r2SCAN+rVV10 run on 2H-WSeS in P63mc finished: modulus of elasticity in shear = 41 GPa, Young modulus = 99 GPa
r²SCAN run on Co5Au2Ga2 in I4/mmm, no. 139 finished: modulus of elasticity in shear = 54 GPa, Young modulus = 146 GPa
r2SCAN+U+rVV10 run on CuCr2O7 in P21, no. 4 finished: modulus of elasticity in shear = 17 GPa, Young modulus = 40 GPa
r²SCAN run on Cs2MgAlGe2 in P-4m2 finished: modulus of elasticity in shear = 12 GPa, Young modulus = 27 GPa
r²SCAN run on YMn4Al8 in I4/mmm, no. 139 finished: modulus of elasticity in shear = 83 GPa, Young modulus = 193 GPa
r²SCAN run on Y2Ge2SCl in P4/nmm, no. 129 finished: modulus of elasticity in shear = 53 GPa, Young modulus = 130 GPa
r2SCAN+rVV10 run on RbYHf2O6 in P21/m finished: modulus of elasticity in shear = 96 GPa, Young modulus = 244 GPa
r²SCAN run on Fe7Rh2Ga in P4/mmm, no. 123 finished: modulus of elasticity in shear = 87 GPa, Young modulus = 227 GPa
r²SCAN run on Cu3VO4 in C2/c finished: modulus of elasticity in shear = 23 GPa, Young modulus = 64 GPa
r2SCAN+rVV10 run on BiMg3Al5Te9 in P1, no. 1 finished: modulus of elasticity in shear = 18 GPa, Young modulus = 45 GPa
r²SCAN run on MgTi3Ta2C6 in C2/m, no. 12 finished: modulus of elasticity in shear = 191 GPa, Young modulus = 459 GPa
r²SCAN run on Co4Zn2N in Cmmm, no. 65 finished: modulus of elasticity in shear = 91 GPa, Young modulus = 235 GPa